Simulation summary

1. HfF₄(100) facet, reaction Hf* + 4 F* + 2 PEt3(g) → Hf vacancy + HfF4(PEt3)2(g) at a top Hf atom (originally bonded to 6 F), cell area 1.52 nm²: rev-vdW-DF2//r2SCAN+rVV10 (remark: not checked against measurements) overall reaction energy per atom removed 1.03 eV
2. amorphous InGaZnO4 (cooled at 270 K/ps), O atom (neighbours Zn at 1.93 Å (which has 4 O), In at 2.09 Å (4 O), In at 2.13 Å (5 O); 2.8 Å from the defect) at an O vacancy (charge +1; the missing O was bonded to 2 In and 1 Ga; nearest metals Ga at 2.0 Å, In at 2.3 Å, In at 2.6 Å, Zn at 2.8 Å and In at 3.1 Å): HSE06 on r2SCAN geometries (remark: not checked against measurements; a learned potential made the glass; this form is never the stable one in HSE06) isotropic ¹⁷O hyperfine coupling -51.5 MHz, principal ¹⁷O hyperfine value (smallest in size) -43.4 MHz, principal ¹⁷O hyperfine value (middle in size) -44.0 MHz, principal ¹⁷O hyperfine value (largest in size) -67.1 MHz
3. Si(100)-(2×1), with one I on each dimer atom, etch step (*Si)2(*SiI)SiI + HI(g) → (*Si)(*SiI)SiI2 + *SiH (HI breaking the Si-Si back bond), 1.18 nm² cell: HSE06-D3(BJ)//r2SCAN+rVV10 with a ωB97M-V cluster correction (remark: r2SCAN+rVV10 missed its lab check on barriers; a lower path may exist; includes the strain of a crowded layer) activation barrier (from the adsorbed state) 3.04 eV, transition-state energy (relative to the separated reactants) 2.80 eV, reverse barrier 1.72 eV, overall barrier (largest rise from any state to a later one) 3.04 eV
4. amorphous form of In₂O₃, In atom (bonded to 4 O; 3.77 Å from the defect) at an O vacancy holding one H (charge +1; as H on metal; the missing O was bonded to 3 In; nearest metals In at 2.2 Å, In at 2.2 Å, In at 2.3 Å, In at 3.8 Å and In at 3.8 Å): r2SCAN (remark: not checked against measurements; a learned potential made the glass; without the cell's charged background, about 0.2 eV higher per unit of positive charge; with the core hole its sign may differ) initial-state In 1s binding-energy shift (relative to its element's mean in the defect-free film) 0.34 eV, initial-state In 1s binding-energy shift (relative to the same atom without the defect) 0.00 eV
5. entrance-channel complex of the gas-phase WCl₅ + SiH₃NHSiH₃ → W(N(SiH₃)₂)Cl₄ + HCl reaction, doublet; second reactant: a molecular model of an imide bridge; surface modeled: silicon nitride: r2SCAN-D4//ωB97X-D3(BJ) (remark: not checked against measurements; strong spin-orbit coupling is left out) enthalpy at 298 K relative to the separated reactants -65.8 kJ/mol
6. third intermediate in the aqueous cleavage of the Si-N bond of Si(NH2)2F-NHSiH3 (a cluster model of silicon nitride) by two HF, 3 further explicit waters, etchant at 1 mol/L, its parts already together, associative path; at this point: adduct: B3LYP-D4/C-PCM Si-N distance (bond to the leaving group) 1.806 Å
7. MgO, substitutional scandium impurity at the magnesium site (ScMg), q = +1, defect density 1×10²⁰ cm⁻³, without phonon-carrier scattering: HSE06 (partly with r2SCAN force constants) + T-matrix and Boltzmann transport (remark: the same calculation in r2SCAN missed its lab check on dopants that give free carriers; the defect's scattering is probably a little low) mean phonon-defect scattering rate from the force-constant change alone (2 THz) 0.032 ns⁻¹, mean phonon-defect scattering rate from the force-constant change alone (3 THz) 0.18 ns⁻¹, mean phonon-defect scattering rate from the force-constant change alone (4 THz) 0.65 ns⁻¹, mean phonon-defect scattering rate from the force-constant change alone (6 THz) 3.2 ns⁻¹, mean phonon-defect scattering rate from the force-constant change alone (8 THz) 22 ns⁻¹, mean phonon-defect scattering rate from the force-constant change alone (12 THz) 130 ns⁻¹
8. gas-phase reaction SnMeF3 → SnF3 + Me: a collision-limit estimate on r2SCAN-D4//PBE0-D3(BJ) (remark: not checked against measurements) log10 of an upper bound on the high-pressure rate constant in s⁻¹ (200 °C) -11.8, log10 of an upper bound on the high-pressure rate constant in s⁻¹ (300 °C) -6.6, log10 of an upper bound on the high-pressure rate constant in s⁻¹ (400 °C) -2.9
9. α-quartz SiO2 (P3221), C on Si's site, net spin 1 μB at charge +1 and 0 μB at charge 0: HSE06 (remark: one vibration describes it poorly; from an extrapolated curve; such barriers missed their lab check, and real ones can be far lower) classical capture barrier from the configuration-coordinate curves (hole capture at charge 0) 0.51 eV, Marcus capture barrier (hole capture at charge 0) 0.29 eV
10. polar o-Hf₀.₅Zr₀.₅O₂ co-doped on the cation sublattice with Y (12.5%) and Ta (12.5%), no applied stress, random alloy modelled by one Hf₁₂Zr₁₂Y₄Ta₄O₆₄ SQS, single-domain, axis convention: 1 the longest axis, 3 parallel to P on the fluorite-referenced branch: LDA (remark: not checked against measurements) piezoelectric constant e33 -1.73 C/m², piezoelectric constant e31 -1.38 C/m², piezoelectric constant e32 -1.51 C/m², piezoelectric constant e15 -0.18 C/m², piezoelectric constant e24 0.77 C/m²
11. GaP, substitutional tin impurity at the phosphorus site (SnP), -1 charge state, excluding phonon scattering by free carriers: HSE06 (partly with r2SCAN force constants) + T-matrix and Boltzmann transport (remark: the same calculation in r2SCAN missed its lab check on dopants that give free carriers; the defect's scattering is probably a little low) lattice thermal conductivity at 300 K (1e17 defects/cm³) 113 W/(m K), lattice thermal conductivity at 300 K (1e18 defects/cm³) 105 W/(m K), lattice thermal conductivity at 300 K (1e19 defects/cm³) 76.5 W/(m K), lattice thermal conductivity at 300 K (1e20 defects/cm³) 41.1 W/(m K), lattice thermal conductivity at 300 K (1e21 defects/cm³) 18.1 W/(m K)
12. Ga at the Σ9 (221)[1-10] symmetric tilt grain boundary in fcc Al, substituting for Al 1.8 Å from the boundary plane, one solute atom per 0.96 nm²: r2SCAN (remark: this method missed its lab check) segregation energy from a substitutional site in bulk Al (negative if bound) -0.09 eV